Q: What does DFT-PBEsol give for Pb substituting for Mo (6-fold site) in WMo9Ge6 (C2) (1 in 18)?
A: The energy of substitution is 4.31 eV.

Q: What does HSE06+D3(BJ) give for Si_As in AsSBr (P21/m, No. 11) (site fraction 1/8) (remark: doubtful: it includes the strain energy of another functional's geometry)?
A: The energy of substitution is -0.17 eV.

Task: estimate the optPBE-vdW result for P_N in H4MnAs3NS6 (R3, No. 146) (site fraction 1/4) (remark: doubtful: it includes the strain energy of another functional's geometry).
Answer: energy of substitution 2.25 eV

Q: What does hybrid DFT (HSE06) give for Ca_Zn in rocksalt ZnO (site fraction 1/27) (remark: doubtful: it includes the strain energy of another functional's geometry)?
A: The energy of substitution is -2.83 eV.